Relaxed structures from a DFT study of O3 adsorbed on bare zinc-blende ZnS(110)

They can include metastable forms and reference structures, such as a clean host or a free molecule. Learned potentials proposed many of the starting structures, and made any amorphous part.

A slab (O3S30Zn30), relaxed in r2SCAN+rVV10 with the first 24 atoms held:
63
Lattice="11.3905 0 0 0 10.7391 0 0 0 25" pbc="T T F"
S 1.899 3.935 5
S 5.695 3.935 5.001
S 9.492 3.935 5
S 1.899 9.304 5
S 5.695 9.304 5.001
S 9.492 9.304 5
Zn 0 5.002 5.55
Zn 3.797 5.002 5.551
Zn 7.594 5.002 5.551
Zn 0 10.371 5.551
Zn 3.797 10.371 5.551
Zn 7.594 10.371 5.551
S 0 1.351 7.039
S 3.797 1.351 7.039
S 7.594 1.351 7.039
Zn 1.899 2.704 6.959
Zn 5.695 2.704 6.959
Zn 9.492 2.704 6.959
S 0 6.721 7.039
S 3.797 6.72 7.039
S 7.594 6.72 7.039
Zn 1.899 8.074 6.959
Zn 5.695 8.073 6.959
Zn 9.492 8.074 6.959
S 1.895 4.004 8.935
S 5.697 4.018 8.915
S 9.496 4.007 8.936
Zn 0.003 5.38 8.941
Zn 3.789 5.368 8.927
Zn 7.602 5.373 8.932
S 1.897 9.369 8.929
S 5.697 9.376 8.922
S 9.493 9.371 8.935
Zn 0.001 10.736 8.936
Zn 3.791 10.732 8.941
Zn 7.598 10.737 8.937
S 0.002 1.344 10.83
S 3.799 1.328 10.821
S 7.592 1.35 10.83
Zn 5.677 2.673 10.838
S 0.012 6.735 10.836
S 3.795 6.726 10.821
S 7.59 6.735 10.824
Zn 1.914 2.679 10.894
Zn 9.496 2.691 10.898
Zn 1.915 8.121 10.931
Zn 5.68 8.107 10.896
Zn 9.498 8.091 10.922
Zn 0.005 5.007 12.303
Zn 3.726 5.013 12.291
Zn 7.657 5.016 12.291
Zn 0.016 10.374 12.342
Zn 7.578 10.392 12.36
Zn 3.815 10.58 12.603
S 5.694 3.992 12.765
S 1.885 3.908 12.868
S 9.508 3.92 12.869
S 1.917 9.328 12.875
S 5.696 9.284 12.857
S 9.492 9.324 12.873
O 5.913 1.575 13.762
O 3.882 0.959 14.325
O 5.095 1.348 14.705

A slab (O3S30Zn30), relaxed in r2SCAN+rVV10 with the first 24 atoms held:
63
Lattice="11.3905 0 0 0 10.7391 0 0 0 25" pbc="T T F"
S 1.899 3.935 5
S 5.695 3.935 5.001
S 9.492 3.935 5
S 1.899 9.304 5
S 5.695 9.304 5.001
S 9.492 9.304 5
Zn 0 5.002 5.55
Zn 3.797 5.002 5.551
Zn 7.594 5.002 5.551
Zn 0 10.371 5.551
Zn 3.797 10.371 5.551
Zn 7.594 10.371 5.551
S 0 1.351 7.039
S 3.797 1.351 7.039
S 7.594 1.351 7.039
Zn 1.899 2.704 6.959
Zn 5.695 2.704 6.959
Zn 9.492 2.704 6.959
S 0 6.721 7.039
S 3.797 6.72 7.039
S 7.594 6.72 7.039
Zn 1.899 8.074 6.959
Zn 5.695 8.073 6.959
Zn 9.492 8.074 6.959
Zn 3.805 0.013 8.938
S 1.92 4.024 8.912
S 9.486 4.011 8.921
Zn 7.556 5.313 8.882
Zn 0.011 5.353 8.915
S 1.907 9.384 8.929
S 5.692 9.383 8.927
Zn 0.014 10.73 8.93
Zn 7.584 0.008 8.954
S 5.674 3.963 8.952
Zn 3.814 5.401 8.962
S 9.496 9.373 8.959
S 7.492 6.686 10.739
S -0.001 1.421 10.753
S 3.798 1.367 10.826
S 0.036 6.71 10.799
Zn 9.471 7.926 10.783
S 7.644 1.274 10.891
Zn 1.92 2.744 10.878
Zn 9.463 2.73 10.903
S 3.773 6.771 10.86
Zn 1.871 8.144 10.928
Zn 5.671 8.147 10.941
Zn 5.742 2.655 10.952
Zn 3.805 5.017 12.314
Zn 7.583 5.048 12.313
Zn 11.388 5.011 12.312
Zn 3.781 10.415 12.351
Zn 0.062 0.008 12.514
Zn 7.815 10.343 12.523
S 9.479 3.97 12.849
S 1.9 3.943 12.852
S 5.7 3.947 12.868
S 1.816 9.41 12.88
S 5.711 9.4 12.874
S 8.906 8.216 13.031
O 9.665 0.23 13.357
O 10.151 8.775 13.974
O 9.808 10.175 14.501

A slab (O3S30Zn30), relaxed in r2SCAN+rVV10 with the first 24 atoms held:
63
Lattice="11.3905 0 0 0 10.7391 0 0 0 25" pbc="T T F"
S 1.899 3.935 5
S 5.695 3.935 5.001
S 9.492 3.935 5
S 1.899 9.304 5
S 5.695 9.304 5.001
S 9.492 9.304 5
Zn 0 5.002 5.55
Zn 3.797 5.002 5.551
Zn 7.594 5.002 5.551
Zn 0 10.371 5.551
Zn 3.797 10.371 5.551
Zn 7.594 10.371 5.551
S 0 1.351 7.039
S 3.797 1.351 7.039
S 7.594 1.351 7.039
Zn 1.899 2.704 6.959
Zn 5.695 2.704 6.959
Zn 9.492 2.704 6.959
S 0 6.721 7.039
S 3.797 6.72 7.039
S 7.594 6.72 7.039
Zn 1.899 8.074 6.959
Zn 5.695 8.073 6.959
Zn 9.492 8.074 6.959
Zn 0.003 0.01 8.941
Zn 3.789 -0.001 8.927
Zn 7.602 0.004 8.932
S 1.896 4 8.929
S 5.696 4.005 8.923
S 9.492 4.001 8.935
Zn 0.001 5.366 8.935
Zn 3.791 5.362 8.942
Zn 7.597 5.367 8.937
S 1.895 9.374 8.935
S 5.697 9.388 8.915
S 9.496 9.377 8.937
S 0.012 1.366 10.836
S 3.795 1.357 10.822
S 7.59 1.365 10.824
S 0.002 6.714 10.83
S 3.799 6.699 10.82
S 7.591 6.719 10.83
Zn 5.677 8.043 10.837
Zn 5.679 2.737 10.898
Zn 9.498 2.721 10.923
Zn 1.914 2.752 10.931
Zn 1.913 8.049 10.894
Zn 9.496 8.059 10.899
Zn 0.014 5.005 12.343
Zn 0.003 10.377 12.303
Zn 3.724 10.383 12.292
Zn 7.658 10.386 12.291
Zn 7.578 5.022 12.36
Zn 3.815 5.212 12.602
S 5.693 9.363 12.764
S 5.695 3.915 12.859
S 1.917 3.96 12.874
S 9.491 3.953 12.874
S 1.884 9.277 12.869
S 9.507 9.288 12.87
O 5.908 6.952 13.761
O 3.88 6.332 14.325
O 5.091 6.726 14.704

A slab (O3S30Zn30), relaxed in r2SCAN+rVV10 with the first 24 atoms held:
63
Lattice="11.3905 0 0 0 10.7391 0 0 0 25" pbc="T T F"
S 1.899 3.935 5
S 5.695 3.935 5.001
S 9.492 3.935 5
S 1.899 9.304 5
S 5.695 9.304 5.001
S 9.492 9.304 5
Zn 0 5.002 5.55
Zn 3.797 5.002 5.551
Zn 7.594 5.002 5.551
Zn 0 10.371 5.551
Zn 3.797 10.371 5.551
Zn 7.594 10.371 5.551
S 0 1.351 7.039
S 3.797 1.351 7.039
S 7.594 1.351 7.039
Zn 1.899 2.704 6.959
Zn 5.695 2.704 6.959
Zn 9.492 2.704 6.959
S 0 6.721 7.039
S 3.797 6.72 7.039
S 7.594 6.72 7.039
Zn 1.899 8.074 6.959
Zn 5.695 8.073 6.959
Zn 9.492 8.074 6.959
S 1.885 3.999 8.942
S 5.691 4.036 8.92
S 9.518 3.997 8.929
Zn 7.633 5.338 8.912
Zn 0.009 5.39 8.948
Zn 3.762 5.37 8.939
S 1.888 9.368 8.942
S 5.689 9.387 8.893
S 9.499 9.385 8.928
Zn 7.601 10.737 8.924
Zn 0.004 0.027 8.96
Zn 3.773 10.732 8.953
Zn 5.678 7.94 10.727
S 3.765 1.351 10.833
S 7.579 1.381 10.787
Zn 5.667 2.718 10.812
S 0.005 6.743 10.846
S 7.622 6.697 10.776
S 11.367 1.369 10.869
Zn 1.891 2.741 10.949
Zn 9.464 2.739 10.922
S 3.787 6.667 10.866
Zn 1.926 8.104 10.935
Zn 9.494 8.092 10.893
O 5.945 9.37 12.024
Zn 7.59 10.377 12.228
Zn 11.333 5.032 12.349
Zn 11.355 10.366 12.347
Zn 3.777 5.069 12.532
Zn 7.662 5.316 12.581
Zn 3.674 10.696 12.65
S 1.834 3.972 12.909
S 9.42 3.965 12.886
S 1.891 9.33 12.883
S 9.432 9.296 12.878
S 5.374 3.319 13.034
O 5.505 9.216 13.457
S 5.781 5.262 13.849
O 5.171 10.527 13.827

A slab (O3S30Zn30), relaxed in r2SCAN+rVV10 with the first 24 atoms held:
63
Lattice="11.3905 0 0 0 10.7391 0 0 0 25" pbc="T T F"
S 1.899 3.935 5
S 5.695 3.935 5.001
S 9.492 3.935 5
S 1.899 9.304 5
S 5.695 9.304 5.001
S 9.492 9.304 5
Zn 0 5.002 5.55
Zn 3.797 5.002 5.551
Zn 7.594 5.002 5.551
Zn 0 10.371 5.551
Zn 3.797 10.371 5.551
Zn 7.594 10.371 5.551
S 0 1.351 7.039
S 3.797 1.351 7.039
S 7.594 1.351 7.039
Zn 1.899 2.704 6.959
Zn 5.695 2.704 6.959
Zn 9.492 2.704 6.959
S 0 6.721 7.039
S 3.797 6.72 7.039
S 7.594 6.72 7.039
Zn 1.899 8.074 6.959
Zn 5.695 8.073 6.959
Zn 9.492 8.074 6.959
S 1.903 4.004 8.934
S 5.691 4.003 8.934
S 9.492 4.036 8.887
Zn 0.026 5.375 8.94
Zn 3.797 5.378 8.947
Zn 7.567 5.374 8.941
S 1.917 9.363 8.942
S 5.677 9.363 8.942
S 9.492 9.394 8.916
Zn 0.029 10.721 8.923
Zn 7.565 10.721 8.923
Zn 3.797 0.027 8.96
Zn 9.492 2.546 10.638
S 0.028 1.333 10.821
S 7.565 1.333 10.821
S 7.615 6.715 10.821
S 11.368 6.715 10.821
S 3.797 1.402 10.856
Zn 1.878 2.762 10.94
Zn 5.715 2.762 10.941
S 3.797 6.699 10.86
Zn 1.893 8.054 10.921
Zn 5.7 8.054 10.921
Zn 9.492 8.096 10.87
O 9.492 3.916 12.154
Zn 3.797 10.391 12.312
Zn 7.6 10.37 12.335
Zn 11.384 10.371 12.335
Zn 3.796 4.988 12.393
Zn 7.687 5.2 12.553
Zn 11.296 5.199 12.552
S 1.811 3.99 12.891
S 5.782 3.99 12.891
S 1.902 9.311 12.863
S 5.691 9.311 12.863
S 9.492 9.284 12.86
O 9.493 2.993 13.173
S 9.491 5.591 14.066
O 9.491 4.188 14.712

A slab (O3S30Zn30), relaxed in r2SCAN+rVV10 with the first 24 atoms held:
63
Lattice="11.3905 0 0 0 10.7391 0 0 0 25" pbc="T T F"
S 1.899 3.935 5
S 5.695 3.935 5.001
S 9.492 3.935 5
S 1.899 9.304 5
S 5.695 9.304 5.001
S 9.492 9.304 5
Zn 0 5.002 5.55
Zn 3.797 5.002 5.551
Zn 7.594 5.002 5.551
Zn 0 10.371 5.551
Zn 3.797 10.371 5.551
Zn 7.594 10.371 5.551
S 0 1.351 7.039
S 3.797 1.351 7.039
S 7.594 1.351 7.039
Zn 1.899 2.704 6.959
Zn 5.695 2.704 6.959
Zn 9.492 2.704 6.959
S 0 6.721 7.039
S 3.797 6.72 7.039
S 7.594 6.72 7.039
Zn 1.899 8.074 6.959
Zn 5.695 8.073 6.959
Zn 9.492 8.074 6.959
Zn 7.596 0 8.942
Zn 11.389 0.002 8.931
S 1.913 4.013 8.922
S 5.694 3.997 8.944
S 9.481 4.006 8.925
Zn 11.389 5.347 8.912
Zn 3.815 5.384 8.949
Zn 7.579 5.376 8.943
S 1.897 9.378 8.915
S 5.697 9.378 8.945
S 9.492 9.377 8.914
Zn 3.796 10.732 8.937
S 0 1.349 10.825
S 3.798 1.363 10.815
S 7.594 1.357 10.826
S 0.002 6.689 10.79
S 7.582 6.727 10.849
Zn 1.894 2.719 10.885
Zn 5.701 2.716 10.939
Zn 9.493 2.712 10.895
S 3.813 6.739 10.859
Zn 1.887 8.06 10.855
Zn 5.701 8.086 10.905
Zn 9.503 8.054 10.854
Zn 0 4.999 12.305
Zn 3.797 4.996 12.327
Zn 7.599 4.995 12.328
O 5.777 9.46 12.346
Zn 11.373 10.327 12.267
Zn 3.532 10.639 12.489
Zn 7.778 10.572 12.475
S 1.842 9.225 12.82
S 9.526 9.216 12.815
S 1.897 3.927 12.855
S 5.697 3.942 12.889
S 9.497 3.927 12.861
S 5.699 9.578 13.987
O 4.5 10.487 14.145
O 6.918 10.435 14.229
